Simulation summary

Compound; System; Functional; Remark; Result
In2O3 in the amorphous state; In atom (bonded to 6 O at 2.09 to 2.43 Å), undefected host, quenched structure no. 5; LAK on r2SCAN geometries; "such values missed their lab check, which had only other elements; a learned potential made the glass"; quadrupole coupling C_Q of ¹¹⁵In -205 MHz
amorphous indium-gallium oxide (3:1 In:Ga); "In atom (bonded to 5 O and 1 H; to 6 O without the defect; 2.22 Å from the defect) at an O vacancy holding two H (charge +2; as one H on metal and a hydroxyl; the missing O was bonded to 4 In; nearest metals In at 2.2 Å, In at 2.2 Å, In at 2.2 Å, In at 2.7 Å and In at 3.8 Å)"; HSE06 on r2SCAN geometries; "such values missed their lab check, which had only other elements; a learned potential made the glass; the sign means little, as η is near 1"; quadrupole coupling C_Q of ¹¹⁵In 152 MHz
amorphous InGaZnO_x (In/Ga/Zn molar ratio 5/1/3); "In atom (bonded to 5 O; 3.41 Å from the defect) at an O vacancy holding two H (charge +2; as one H on metal and a hydroxyl; the missing O was bonded to 2 In, 1 Ga and 1 Zn; nearest metals In at 2.2 Å, Zn at 2.2 Å, In at 2.3 Å, Ga at 2.3 Å and In at 3.4 Å)"; LAK on r2SCAN geometries; "such values missed their lab check, which had only other elements; a learned potential made the glass"; quadrupole coupling C_Q of ¹¹⁵In 322 MHz
amorphous indium-gallium oxide (2:1 In:Ga); In atom (bonded to 6 O at 2.10 to 2.35 Å), undefected host, quenched structure no. 7; LAK on r2SCAN geometries; "such values missed their lab check, which had only other elements; a learned potential made the glass"; quadrupole coupling C_Q of ¹¹⁵In -225 MHz
amorphous indium-gallium oxide (1:1 In:Ga); "In atom (bonded to 5 O; 2.58 Å from the defect) at interstitial H (charge +1; as a hydroxyl; nearest metals In at 2.4 Å, Ga at 2.4 Å, Ga at 2.5 Å, In at 2.6 Å and In at 3.8 Å)"; DFT (r2SCAN); "such values missed their lab check, which had only other elements; a learned potential made the glass"; "quadrupole coupling C_Q of ¹¹⁵In 182 MHz; field-gradient asymmetry η 0.42"
amorphous InGaZnO_x (In/Ga/Zn molar ratio 4/1/1); "In atom (bonded to 4 O; to 6 O without the defect; 2.99 Å from the defect) at interstitial H (charge -1; as a hydroxyl; nearest metals Zn at 2.5 Å, In at 2.5 Å, In at 2.7 Å, In at 2.8 Å and In at 3.0 Å)"; LAK on r2SCAN geometries; "such values missed their lab check, which had only other elements; a learned potential made the glass; metals trap two of the electrons, and in HSE06 such forms are almost never as stable as charge +1; includes a lasting rearrangement of the glass"; quadrupole coupling C_Q of ¹¹⁵In -321 MHz
amorphous InGaZnO_x (In/Ga/Zn molar ratio 4/2/3); "In atom (bonded to 6 O; 3.81 Å from the defect) at interstitial H (charge -1; as H on metal; nearest metals Zn at 1.6 Å, In at 2.0 Å, Zn at 2.7 Å, Zn at 2.8 Å and Zn at 3.1 Å)"; DFT (r2SCAN); "such values missed their lab check, which had only other elements; a learned potential made the glass; usually not the lowest form at this charge; includes a lasting rearrangement of the glass"; "quadrupole coupling C_Q of ¹¹⁵In 117 MHz; field-gradient asymmetry η 0.39"
amorphous indium-zinc oxide (2:1 In:Zn); "In atom (bonded to 6 O; 3.79 Å from the defect) at an O vacancy holding one H (charge +1; as H on metal; the missing O was bonded to 4 In; nearest metals In at 1.9 Å, In at 2.1 Å, In at 2.4 Å, In at 2.6 Å and In at 3.3 Å)"; LAK on r2SCAN geometries; "such values missed their lab check, which had only other elements; a learned potential made the glass"; quadrupole coupling C_Q of ¹¹⁵In 203 MHz
amorphous InGaZnO_x (In/Ga/Zn molar ratio 5/1/6); "In atom (bonded to 6 O; 3.82 Å from the defect) at an O vacancy holding two H (charge +2; as one H on metal and a hydroxyl; the missing O was bonded to 1 In and 2 Zn; nearest metals Zn at 1.9 Å, Zn at 2.0 Å, In at 2.2 Å, Zn at 2.7 Å and Zn at 3.1 Å)"; LAK on r2SCAN geometries; "such values missed their lab check, which had only other elements; a learned potential made the glass"; quadrupole coupling C_Q of ¹¹⁵In 106 MHz
amorphous InGaZnO_x (In/Ga/Zn molar ratio 2/1/2); "In atom (neighbours O at 2.08, 2.26, 2.27, 2.28 and 2.31 Å; H at 1.83 Å; nearest metal Ga at 3.22 Å; 1.83 Å from the defect) at interstitial H (charge -1; as H on metal; nearest metals In at 1.8 Å, In at 2.2 Å, Ga at 2.7 Å, Zn at 2.8 Å and Ga at 2.9 Å)"; HSE06 on r2SCAN geometries; "such values missed their lab check, which had only other elements; a learned potential made the glass; usually not the lowest form at this charge"; "quadrupole coupling C_Q of ¹¹⁵In -214 MHz; field-gradient asymmetry η 0.78"
amorphous In-Zn oxide (In:Zn = 1:5); In atom (bonded to 6 O at 2.07 to 2.42 Å), defect-free, quenched sample 5; r2SCAN with semicore states; "such values missed their lab check, which had only other elements; a learned potential made the glass"; quadrupole coupling C_Q of ¹¹⁵In -313 MHz
amorphous indium-gallium oxide (1:2 In:Ga); "In atom (with a share of the trapped electrons; neighbours O at 2.17, 2.19, 2.20 and 2.25 Å; nearest metal In at 2.94 Å; 1.91 Å from the defect) at an O vacancy holding one H (charge -1; as H on metal; the missing O was bonded to 2 In and 1 Ga; nearest metals In at 1.9 Å, In at 1.9 Å, Ga at 1.9 Å, In at 3.3 Å and Ga at 3.5 Å)"; HSE06 on r2SCAN geometries; "such values missed their lab check, which had only other elements; a learned potential made the glass; metals trap two of the electrons, and in HSE06 such forms are almost never as stable as charge +1"; "quadrupole coupling C_Q of ¹¹⁵In 288 MHz; field-gradient asymmetry η 0.50"